Calculated properties

## ZnPd$_5$Se in P4/mmm, mobile holes (h⁺)
HSE06 + SOC results
Seebeck coefficient at 900 K and a carrier concentration of 1e+18 cm⁻³: 34 μV K⁻¹
Seebeck coefficient at 900 K and a carrier concentration of 1e+19 cm⁻³: 34 μV K⁻¹
Seebeck coefficient at 900 K and a carrier concentration of 1e+20 cm⁻³: 35 μV K⁻¹
Seebeck coefficient at 900 K and a carrier concentration of 1e+21 cm⁻³: 35 μV K⁻¹